DFT results

GGA-PBE gives Cu2MnGaSe4 (I-4) (+0.8% (001) biaxial strain) a magnetic moment per atom of 0.50 μB/atom.